* MnFePt2 [P4/mmm], keeping the MnFeNi2 lattice: DFT-PBEsol N(E) within ~0.2 eV of EF 1.158 states/eV per atom, average vF 3.063 10⁵ m/s, spin polarization near EF 32.40 %, largest local magnetic moment (spin contribution) 2.499 Bohr magnetons
* W3Nb [P2/m]: WC N(E) within ~0.2 eV of EF 0.385 states/eV per atom, average vF 7.564 10⁵ m/s
* NbAsBr [P3m1]: DFT (LDA) N(E) within ~0.2 eV of EF 0.717 states/eV per atom, average vF 3.619 10⁵ m/s
* Au2As2S3TeSe2 [Cm]: PBE+rVV10L N(E) within ~0.2 eV of EF 0.371 states/eV per atom
* Nb2PtCu [P4/mmm], keeping the Zr2PtCu lattice: DFT-PBE N(E) within ~0.2 eV of EF 1.294 states/eV per atom, average vF 2.556 10⁵ m/s
* Co2PtNi [Pmmm]: vdW-DF-cx N(E) within ~0.2 eV of EF 1.148 states/eV per atom, average vF 2.780 10⁵ m/s, spin polarization near EF -71.47 %, largest local magnetic moment (spin contribution) 1.728 Bohr magnetons
* CdMnTe2 [P4/mmm], keeping the CdZnTe2 lattice: DFT-PBE N(E) within ~0.2 eV of EF 0.242 states/eV per atom, average vF 5.735 10⁵ m/s, spin polarization near EF 68.13 %, largest local magnetic moment (spin contribution) 4.514 Bohr magnetons
* Sb [Pm-3m], at 1.5 GPa: WC+SOC N(E) within ~0.2 eV of EF 0.468 states/eV per atom, average vF 15.68 10⁵ m/s